Calculated properties

Formula & Case & Method & Remark & Result \\
\hline
low-density amorphous SiO2 & one HF molecule, at one cell's bottleneck, centred 2.9 Å from the nearest atom of the undisturbed glass, closest contact H to O 2.25 Å & transition-state theory on r2SCAN+rVV10 & not checked against measurements; the glass is a bond-switching model; a lower path may be missing; uncertain by an order of magnitude or more; a real film may be far more permeable & common logarithm of that cell's permeation coefficient in mol/(m s Pa) for a dilute gas at 200 °C -11.1; common logarithm of that cell's permeation coefficient in mol/(m s Pa) for a dilute gas at 400 °C -11.7; common logarithm of that cell's permeation coefficient in mol/(m s Pa) for a dilute gas at 900 °C -12.1 \\
phosphosilicate glass (PSG) with P:Si = 1:8 (Si32P4O74 model) & one HCl molecule & transition-state theory on r2SCAN+rVV10 & not checked against measurements; the glass is a bond-switching model; may hold only below about 10^5 Pa; for the intact gas, which may also react with the glass; uncertain by an order of magnitude or more; a real film may be far more permeable; in some cells a lower path may be missing & log10 P (P in mol m⁻¹ s⁻¹ Pa⁻¹, dilute gas, 25 °C, median of 5 cells) -34.4 \\
FSG (SiOF) with 7 at.% F (modeled as Si36F8O68) & one N2 molecule, at one cell's bottleneck, in a ring of 9 Si and 9 O atoms, centred 1.68 Å from the nearest atom of the undisturbed glass, closest contact N to F 2.48 Å & transition-state theory on r2SCAN+rVV10 & not checked against measurements; the glass is a bond-switching model; uncertain by an order of magnitude or more; a real film may be far more permeable & common logarithm of that cell's permeation coefficient in mol/(m s Pa) for a dilute gas at 25 °C -31.4; common logarithm of that cell's permeation coefficient in mol/(m s Pa) for a dilute gas at 200 °C -25.4; common logarithm of that cell's permeation coefficient in mol/(m s Pa) for a dilute gas at 400 °C -22.3; common logarithm of that cell's permeation coefficient in mol/(m s Pa) for a dilute gas at 900 °C -19.0 \\
hydrogen-free a-SiOC containing 9 at.% carbon (Si42C10O64 cell) & one HF molecule & transition-state theory on r2SCAN+rVV10 & not checked against measurements; the glass is a bond-switching model; may hold only below about 10^3 Pa; for the intact gas, which may also react with the glass; uncertain by an order of magnitude or more; a real film may be far more permeable; in some cells a lower path may be missing, or one of the path's saddles is unconfirmed, so the barrier may be too low & log10 P (P in mol m⁻¹ s⁻¹ Pa⁻¹, dilute gas, 25 °C, median of 5 cells) -12.4 \\
carbon-doped oxide (SiCOH) with one CH3 per Si (amorphous Si22C22O33H66 model) & one H2O molecule, at one cell's bottleneck, centred 1.71 Å from the nearest atom of the undisturbed glass, closest contact H to O 1.87 Å & transition-state theory on r2SCAN+rVV10 & not checked against measurements; the glass is a bond-switching model; a lower path may be missing; uncertain by an order of magnitude or more; a real film may be far more permeable & common logarithm of that cell's permeation coefficient in mol/(m s Pa) for a dilute gas at 200 °C -14.4; common logarithm of that cell's permeation coefficient in mol/(m s Pa) for a dilute gas at 400 °C -14.5 \\
amorphous SiBCN with 8% H (modelled as Si28B24N54C8H10) & one triplet O2 molecule & transition-state theory on r2SCAN+rVV10 & not checked against measurements; the glass is a bond-switching model; the search can miss sites where the gas takes an electron or reacts; may hold only below about 10^5 Pa; for the intact gas, which may also react with the glass; may be too low, as a cell with no path isn't counted; uncertain by an order of magnitude or more; a real film may be far more permeable; in some cells another electronic state may be lower, or the gas reacts beyond the saddle, or counted from a lower form of the glass, or the gas is partly an ion, which semilocal DFT favours, or some of the gas's spin passes to the glass & log10 P (P in mol m⁻¹ s⁻¹ Pa⁻¹, dilute gas, 25 °C, median of 4 cells) -33.8 \\
non-crystalline SiCN hydrogenated to 21 at.% H (cell formula Si46N32C26H28) & one He atom & transition-state theory on PBE0-D3(BJ) on r2SCAN+rVV10 geometries & not checked against measurements; the glass is a bond-switching model; uncertain by an order of magnitude or more; a real film may be far more permeable & log10 P (P in mol m⁻¹ s⁻¹ Pa⁻¹, dilute gas, 25 °C, median of 5 cells) -23.4; log10 P (P in mol m⁻¹ s⁻¹ Pa⁻¹, dilute gas, 200 °C, median of 5 cells) -19.6; log10 P (P in mol m⁻¹ s⁻¹ Pa⁻¹, dilute gas, 400 °C, median of 5 cells) -17.8 \\
porous organosilicate glass (SiCOH) with two methyl groups to three Si (modelled as Si27C18O45H54) & one CO2 molecule, at one cell's bottleneck, centred 2.25 Å from the nearest atom of the undisturbed glass, closest contact O to H 2.63 Å & transition-state theory on r2SCAN+rVV10 & not checked against measurements; the glass is a bond-switching model; may hold only below about 10^5 Pa; the gas only turns or shifts at the saddle; the top is approximate, as no saddle converged; uncertain by an order of magnitude or more; a real film may be far more permeable & common logarithm of that cell's permeation coefficient in mol/(m s Pa) for a dilute gas at 25 °C -11.6 \\